First-principles data

When a free pair of neutral rhodium and hafnium atoms (lowest electronic state found, head-on collision, vs. center-of-mass energy) is calculated with scalar-relativistic CCSD(T) (remark: not checked against measurements; lacks spin-orbit coupling, which matters here; less sure, as one determinant describes the pair poorly), the distance of closest approach (at 100 eV) is 1.146 Å.